Calculated properties

Task: estimate the SCAN result for Ba2Pb3SnS6 (space group C2, monoclinic) (remark: doubtful: it includes the strain energy of another functional's geometry).
Answer: energy of mixing ΔE_mix (reference states: Ba5SnS6 and Pb5SnS6, both in space group C2/m) -2.370 meV atom⁻¹